Computed values

According to PET-OMat-S (machine-learned potential), CaLaCo4Ge4 [P4/mmm] has a shear modulus (Hill average) of 55.93 GPa, a Young's modulus (Hill average) of 141.1 GPa, an elastic constant C11 of 176.4 GPa, an elastic constant C12 of 56.55 GPa, an elastic constant C13 of 73.59 GPa and an elastic constant C33 of 129.5 GPa. According to GGA-PBEsol, ZnPt₄Co [No. 123] has a magnetic moment of 0.4 μB per atom. According to LAK, Zn2CdTe3 [Cmc21] has an electron effective mass of 0.12 electron masses. At the r²SCAN level, Al4B3Sb7 [Imm2] shows a longitudinal speed of sound in a polycrystal of 5.176 km/s, a transverse speed of sound in a polycrystal of 3.063 km/s and an elastic Debye temperature of 348.6 K.